DFT results

In5Sb (C2/m); a learned potential, harmonic, on a structure that the potential relaxed and DFT didn't; lowest Γ-point optical phonon frequency from a machine-learned potential (negative if imaginary) 16 cm-1; highest Γ-point phonon frequency without LO-TO splitting (machine-learning potential) 137 cm-1; lowest phonon frequency at cell-doubling wavevectors from a machine-learning potential (negative if imaginary) 16 cm-1; most negative phonon frequency (MLIP, 0 if no imaginary modes) 0 cm-1; highest phonon frequency from a machine-learned interatomic potential 144 cm-1; mean phonon frequency ⟨ω⟩ (MLIP) 74 cm-1
TiSiTe (P4/nmm); a learned potential, harmonic, on a structure that the potential relaxed and DFT didn't; lowest Γ-point optical phonon frequency from a machine-learned potential (negative if imaginary) 80 cm-1; highest Γ-point phonon frequency without LO-TO splitting (machine-learning potential) 359 cm-1; lowest phonon frequency at cell-doubling wavevectors from a machine-learning potential (negative if imaginary) 31 cm-1; most negative phonon frequency (MLIP, 0 if no imaginary modes) 0 cm-1; highest phonon frequency from a machine-learned interatomic potential 401 cm-1; mean phonon frequency ⟨ω⟩ (MLIP) 215 cm-1
NaLiBeF4 (Pnma), element: Li; a learned potential, harmonic, on a structure that the potential relaxed and DFT didn't; lowest Γ-point optical phonon frequency from a machine-learned potential (negative if imaginary) -129 cm-1; highest Γ-point phonon frequency without LO-TO splitting (machine-learning potential) 941 cm-1; lowest phonon frequency at cell-doubling wavevectors from a machine-learning potential (negative if imaginary) -135 cm-1; most negative phonon frequency (MLIP, 0 if no imaginary modes) -135 cm-1; highest phonon frequency from a machine-learned interatomic potential 949 cm-1
Ca3Al2Ge4O14 (C2); a learned potential, harmonic, on a structure that the potential relaxed and DFT didn't; lowest Γ-point optical phonon frequency from a machine-learned potential (negative if imaginary) 78 cm-1; highest Γ-point phonon frequency without LO-TO splitting (machine-learning potential) 895 cm-1; lowest phonon frequency at cell-doubling wavevectors from a machine-learning potential (negative if imaginary) 65 cm-1; most negative phonon frequency (MLIP, 0 if no imaginary modes) 0 cm-1; highest phonon frequency from a machine-learned interatomic potential 917 cm-1; mean phonon frequency ⟨ω⟩ (MLIP) 418 cm-1
CsErCdTe3 (Cmcm), element: Cs; a learned potential, harmonic, on a structure that the potential relaxed and DFT didn't; lowest Γ-point optical phonon frequency from a machine-learned potential (negative if imaginary) 31 cm-1; highest Γ-point phonon frequency without LO-TO splitting (machine-learning potential) 174 cm-1; lowest phonon frequency at cell-doubling wavevectors from a machine-learning potential (negative if imaginary) 17 cm-1; most negative phonon frequency (MLIP, 0 if no imaginary modes) 0 cm-1; highest phonon frequency from a machine-learned interatomic potential 177 cm-1; mean phonon frequency ⟨ω⟩ (MLIP) 91 cm-1
KNa2B3O6 (Cc), element: Na; a learned potential, harmonic, on a structure that the potential relaxed and DFT didn't; lowest Γ-point optical phonon frequency from a machine-learned potential (negative if imaginary) 73 cm-1; highest Γ-point phonon frequency without LO-TO splitting (machine-learning potential) 1578 cm-1; lowest phonon frequency at cell-doubling wavevectors from a machine-learning potential (negative if imaginary) 34 cm-1; most negative phonon frequency (MLIP, 0 if no imaginary modes) 0 cm-1; highest phonon frequency from a machine-learned interatomic potential 1583 cm-1; mean phonon frequency ⟨ω⟩ (MLIP) 524 cm-1
Pd6SiSb2 (P-62m); a learned potential, harmonic, on a structure that the potential relaxed and DFT didn't; lowest Γ-point optical phonon frequency from a machine-learned potential (negative if imaginary) 82 cm-1; highest Γ-point phonon frequency without LO-TO splitting (machine-learning potential) 352 cm-1; lowest phonon frequency at cell-doubling wavevectors from a machine-learning potential (negative if imaginary) 44 cm-1; most negative phonon frequency (MLIP, 0 if no imaginary modes) 0 cm-1; highest phonon frequency from a machine-learned interatomic potential 406 cm-1; mean phonon frequency ⟨ω⟩ (MLIP) 149 cm-1
KAgTe (P6_3/mmc), element: Ag; PET-OMAD, harmonic (on a structure that the potential relaxed and DFT didn't); lowest Γ-point optical phonon frequency from a machine-learned potential (negative if imaginary) 36 cm-1; highest Γ-point phonon frequency without LO-TO splitting (machine-learning potential) 145 cm-1; lowest phonon frequency at cell-doubling wavevectors from a machine-learning potential (negative if imaginary) 24 cm-1; most negative phonon frequency (MLIP, 0 if no imaginary modes) 0 cm-1; highest phonon frequency from a machine-learned interatomic potential 164 cm-1; mean phonon frequency ⟨ω⟩ (MLIP) 91 cm-1
Li2CaY4Cu3 (P4/mmm), element: Ca; a learned potential, harmonic, on a structure that the potential relaxed and DFT didn't; lowest Γ-point optical phonon frequency from a machine-learned potential (negative if imaginary) 40 cm-1; highest Γ-point phonon frequency without LO-TO splitting (machine-learning potential) 315 cm-1; lowest phonon frequency at cell-doubling wavevectors from a machine-learning potential (negative if imaginary) 17 cm-1; most negative phonon frequency (MLIP, 0 if no imaginary modes) 0 cm-1; highest phonon frequency from a machine-learned interatomic potential 320 cm-1; mean phonon frequency ⟨ω⟩ (MLIP) 141 cm-1
Cs2GaIBr6 (C2/c); a learned potential, harmonic, on a structure that the potential relaxed and DFT didn't; lowest Γ-point optical phonon frequency from a machine-learned potential (negative if imaginary) 13 cm-1; highest Γ-point phonon frequency without LO-TO splitting (machine-learning potential) 306 cm-1; lowest phonon frequency at cell-doubling wavevectors from a machine-learning potential (negative if imaginary) -9 cm-1; most negative phonon frequency (MLIP, 0 if no imaginary modes) -9 cm-1; highest phonon frequency from a machine-learned interatomic potential 312 cm-1
BaPbCl4 (Pmc2_1); a learned potential, harmonic, on a structure that the potential relaxed and DFT didn't; lowest Γ-point optical phonon frequency from a machine-learned potential (negative if imaginary) 23 cm-1; highest Γ-point phonon frequency without LO-TO splitting (machine-learning potential) 224 cm-1; lowest phonon frequency at cell-doubling wavevectors from a machine-learning potential (negative if imaginary) 11 cm-1; most negative phonon frequency (MLIP, 0 if no imaginary modes) 0 cm-1; highest phonon frequency from a machine-learned interatomic potential 245 cm-1; mean phonon frequency ⟨ω⟩ (MLIP) 122 cm-1